First-principles data

We ran LAK on Ga4Al3As7 (R3, No. 146) (remark: doubtful: it includes the strain energy of another functional's geometry) and found that its ΔHf is -0.5 eV per atom.
We ran PBEsol on Mg4Ag2Au4InPb (P2/m) and found that its ΔHf is -0.4 eV per atom.
We ran mBEEF on CeAuOS (Cmme, No. 67) (remark: doubtful: it includes the strain energy of another functional's geometry) and found that its ΔHf is -2.1 eV per atom.
We ran MACE-MPA-0 (machine-learned potential) on KBa2BiO5 (Immm) and found that its ΔHf is -2.0 eV per atom.
When Sr4PdAg3 (R-3m) is calculated with r²SCAN, the ΔHf is -0.3 eV per atom.
We ran PBEsol on double perovskite Sr2CoNbO6 (Fm-3m, No. 225) and found that its ΔHf is -2.6 eV per atom.
When Ca2Co3PdGe2P2 (C2, No. 5) is calculated with r²SCAN, the ΔHf is -0.7 eV per atom.
When Sr2MnNbO6 (I4/m, No. 87) is calculated with AM05 (remark: doubtful: it includes the strain energy of another functional's geometry), the ΔHf is -2.6 eV per atom.
We ran HSE06 on TiWIr6 (P-6m2, No. 187) and found that its ΔHf is -0.7 eV per atom.
When LaAu4In3 (P4/mmm, No. 123) is calculated with PET-OMAD-S (machine-learned potential), the ΔHf is -0.3 eV per atom.
We ran PBEsol on NaLaCo4O8 (F-43m, No. 216) and found that its ΔHf is -1.5 eV per atom.
When TiCoNi2Ge2 (P4mm, No. 99) is calculated with PBEsol, the ΔHf is -0.3 eV per atom.